DFT results

- In2Al3Sb5 in Cm, Hg on the In site, on 1 of 6 sublattice sites: DFT (r2SCAN) a-axis lattice constant 7.711 Å, lattice constant b 22.38 Å, lattice constant c 4.448 Å, mean dopant-site bond length (CN = 4) 2.784 Å, atomic volume change ΔΩ/Ω_0 -0.358 %
- Au8Al (101) in I4/mmm, film thickness 14.4 Å: EAM (force field) surface energy γ 1.09 J/m^2
- W5Mo4 (110) in I4/mmm, film thickness 13.3 Å: DFT (r2SCAN) D(E) averaged from about 0.2 eV below to about 0.2 eV above E_F 0.613 states/eV per atom
- epsilon-InSe in P-6m2, Zr on the In site (site 1 of 2), on 1 of 16 sublattice sites: DFT (LDA) (remark: doubtful: the moment doesn't fit the electron count, so bands are partly filled on this k-mesh) net spin magnetization integrated over the cell 0.767 μ_B, largest atomic spin magnetic moment 0.513 μ_B